{"compound": "zinc blende gallium phosphide", "system": "W-on-Ga substitution (W_{Ga}), charge -1", "method": "PBEsol", "remark": "from a small supercell, whose images affect the defect strongly", "shortest W–P distance around W (×4) [Å]": 2.31, "harmonic tungsten–phosphorus stretch constant for the 4 closest phosphorus atoms [eV/Å²]": 12.5}
{"compound": "zinc blende indium phosphide", "system": "W-on-In substitution (W_{In}), charge +1, 2 unpaired electrons", "method": "PBEsol", "shortest W–P distance around W (×4) [Å]": 2.35, "harmonic tungsten–phosphorus stretch constant for the 4 closest phosphorus atoms [eV/Å²]": 10.2}